a free-standing (100) film of 6 cation layers cut from body-centred tetragonal (P42/mnm) ZnO, indexed on a 5.5 × 5.5 × 3.3 Å cell, 2×1 cell, with 2 H2O taken up on each face per 36 Å² cell; LDA on r2SCAN+rVV10 geometries (remark: not checked against measurements; sensitive to the arrangement of H); magnitude of the difference between its faces' vacuum levels: 0.00 eV
unsupported 7-cation-layer Hf0.5Zr0.5O2 (110) slab cleaved from the tetragonal P42/nmc phase, indexed with a = 3.6 Å, b = 3.6 Å, c = 5.2 Å, alternating Hf/Zr layers, no adsorbates; PBEsol on r2SCAN+rVV10 geometries (remark: not checked against measurements; the film left that phase as it relaxed, and what it became depends on the search); magnitude of the difference between its faces' vacuum levels: 0.05 eV